Simulation summary

Task: estimate the DD-PBE0 on HSE06 geometries result for the fluorine-hydrogen pair (F<sub>i</sub>–H<sub>i</sub>) in monoclinic O<sub>2</sub>Zr (charge -1, spin 1/2, about C1 symmetry, nucleus: Zr with 7 O at 2.11 to 2.30 Å and 1 H at 2.43 Å, with the most spin) (remark: hardly checked against measurements for such a metal; this charge is never the stable one; the orbital term is left out, and may be large; the isotropic part lacks core polarization).
Answer: axial hyperfine parameter b of ⁹¹Zr (defined by A∥ = a + 2b) -10.3 MHz